Computed values

| compound | symmetry | case | method | remark | result |
|---|---|---|---|---|---|
| the reactant complex of the gas-phase abstraction Pt(MeCp)(CH3)3 + F → Pt(MeCp)(CH2)(CH3)2 + HF | - | doublet | PBE0-D3(BJ)//ωB97X-D3(BJ) | not checked against measurements | relative enthalpy at 298 K (vs. separated reactants) -181.8 kJ/mol |
| H₂O₂ cleavage of the Al-N bond in AlF₂(H₂O)-NHAl(OH)₂(H₂O), a cluster model of AlN, in aqueous solution, with the O-O bond of H₂O₂ left intact | - | 3 additional explicit water molecules, 1 M etchant, alternative to the lowest pathway found, incoming group binds to the metal first | LC-ωPBE-D3(BJ)/SMD//B3LYP-D4 | this method missed its lab check; rough, as a constrained structure stands in for a saddle; the metal has fewer neighbors than in many solids, so may react far more easily than its film; the metal may hold too few waters; ωB97M-V's barriers on metals are below measured ones; forms with a further bridge, which can be much lower, were left out | Δ‡G at 25 °C (greatest increase from the reactants or any preceding local minimum) 67.2 kJ/mol |
| α-cristobalite SiO2(101) with 4.9 single silanols per nm² | - | band of the symmetric C-H stretch of CH3 bonded to N (5 modes per cell) at the reacting site after the step La-O-H* + Hf(NMe2)4 → La-O-Hf(NMe2)3* + HNMe2 (earlier: LaCp3 binds at O-H and loses Cp as CpH, then H2O replaces the grafted group's Cp with OH, releasing CpH (twice)), 1.6 nm² cell | rev-vdW-DF2 | other bonds also changed, which the equation doesn't show; the product may have lower forms | ⟨d⟩ of the stretching bonds 1.110 Å |
| amorphous InGaZnO_x (In/Ga/Zn molar ratio 5/1/6) | - | O atom (bonded to 1 In, 1 Ga and 2 Zn; 3.08 Å from the defect) at an O vacancy with one H 2.7 Å away (charge -1; as H on metal; the missing O was bonded to 1 In and 3 Zn; the metals nearest to the vacant site are Zn at 1.6 Å, Zn at 1.8 Å, In at 2.0 Å, Zn at 2.2 Å and Zn at 3.1 Å) | HSE06 on r2SCAN geometries | such values missed their lab check; a learned potential made the glass; it may ionize in a larger cell; metals trap two of the electrons, and in HSE06 such forms are almost never as stable as charge +1 | oxygen-17 quadrupolar coupling C_Q -3.91 MHz |
| amorphous In-Zn-O with In:Zn = 1:3 | - | O atom (bonded to 2 In and 2 Zn; 2.89 Å from the defect) at an O vacancy with one H 2.4 Å away (charge -1; as H on metal; the missing O was bonded to 1 In and 3 Zn; the metals nearest to the vacant site are In at 1.7 Å, Zn at 1.8 Å, Zn at 2.0 Å, Zn at 2.3 Å and In at 3.3 Å) | LAK on r2SCAN geometries | such values missed their lab check; a learned potential made the glass; it may ionize in a larger cell; metals trap two of the electrons, and in HSE06 such forms are almost never as stable as charge +1 | oxygen-17 quadrupolar coupling C_Q -2.66 MHz |
| ferroelectric orthorhombic hafnium oxide | - | Al on the Hf site complexed with N on the O site, charge +3, at a 3-fold site of O, C1 symmetry, local vibrational mode: the 2nd highest of 2, an asymmetric O-N-O stretch | r²SCAN | its lab check passed, but had no case like this | change in harmonic vibrational frequency on ¹⁵N labelling of the ¹⁴N atom of the defect -18.6 cm⁻¹ |
| NiCl₂(ads) → NiCl(ads) + Cl(ads) on Si-terminated NiSi₂(111) at an Cl precoverage of 8.7 nm⁻² | - | 1.15 nm² of surface per periodic cell | harmonic transition-state theory on rev-vdW-DF2 | this method missed its lab check on clean surfaces' barriers; the surface itself rearranges; the layer rearranges into a higher form than its reference, and a lower one may exist; the saddle has no imaginary mode on a rigid slab | log10 of the site-normalized backward rate constant in s⁻¹ at unit coverages, 300 °C 4.5 |
| amorphous In-Zn oxide (In:Zn = 2:1) | - | O atom (bonded to 4 In at 2.09 to 2.27 Å), defect-free, quenched sample 8 | HSE06 on r2SCAN geometries | such values missed their lab check; a learned potential made the glass | oxygen-17 quadrupolar coupling C_Q -1.75 MHz |
| bond scission of adsorbed CH₃C(O)₂CHC(CH₃)O that gives CH₃C(O)₂CHC(CH₂)O* and H* on iridium (100) | - | - | rev-vdW-DF2 | not checked against measurements | ΔrE for separately adsorbed species -0.69 eV |
| 4H-silicon carbide | P6₃mc, hexagonal | Be on the Si site complexed with Mg on the Si site, most stable geometry for each charge state | r²SCAN | the spin is unsure; not checked against measurements | lowest eigenvalue of the elastic dipole tensor in charge state -2, with the Fermi level at the VBM (positive for lattice expansion) -4.9 eV; middle eigenvalue of the elastic dipole tensor, charge state -2, EF at the valence band maximum (positive for lattice expansion) 11.4 eV; largest principal value of the elastic dipole tensor in charge state -2 with the Fermi level at the VBM (positive for lattice expansion) 19.8 eV |
| oxygen vacancy with incorporated nitrogen near the interface between amorphous SiO₂ and the amorphous InGaZnO₄ beneath it | - | z = 3.1 Å into amorphous InGaZnO₄, with z = 0 at interface 2 | HSE | one site in one model; a lower structure may be missing; the passivant doesn't stay bonded at the defect; includes a wider rearrangement of the stack; an unsure charge correction; its depth differs with its charge; not checked against measurements | E_bind of N (isolated-atom reference, positive = stable against loss of the atom), EF at the amorphous InGaZnO₄ VBM 8.71 eV; binding energy of N relative to a free N atom (positive if bound), Fermi level at midgap of amorphous InGaZnO₄ 4.78 eV |
| (V_N + F) near the interface of polar-oriented GaN with overlying Si₃N₄ | - | 6.0 Å deep in GaN, interface 2, N-face (0001̄) GaN/Si₃N₄ | HSE | one site in one model; this method missed its lab check | E(+2/0) − EV, with EV of GaN 2.60 eV |